DFT results

crystal & symmetry & method & result \\
\hline
K3BaAc2O6 & C2/m & r²SCAN & electrons per atom (filled shells, K 3p) 6.0; band centre from the Fermi level (filled shells, K 3p) -12.65 eV; electrons per atom (filled shells, Ba 5p) 5.9; band centre from the Fermi level (filled shells, Ba 5p) -10.64 eV; electrons per atom (filled shells, Ac 6d) 1.2; band centre from the Fermi level (filled shells, Ac 6d) -1.50 eV \\
Ta2CoB2 & Immm & r²SCAN & absorption of a small sphere in water (400 to 700 nm) 14 μm²/μm³; absorption of a small sphere in water (700 to 1350 nm) 4.8 μm²/μm³ \\